Computed values

Experimentally, bulk HfNCl (β, R-3m) has a band gap of 3.5 eV (indirect, approximate). When a free-standing 2D crystal of SmSI-type hafnium chloronitride (2 ML) is calculated with vdW-DF-C09, the theoretical E_gap is 2.15 eV.
We ran LDA+U on a (100) slab of Bi2NbVO8 [I-4m2, No. 119] (t_film = 3.7 Å) and found that its theoretical minimum direct band gap is 3.442 eV.
We ran GGA-PBE on a (010) slab of ordered Sn0.5Ge0.5O2 [Cmmm, No. 65] (t_film = 6.6 Å) and found that its theoretical E_gap is 1.21 eV.
We ran MACE-MPA-0 (machine-learned potential) on a (110) slab of TiCo2Mn [Fm-3m, No. 225] (t_film = 4.0 Å) and found that its surface formation energy is 1.85 J/m2.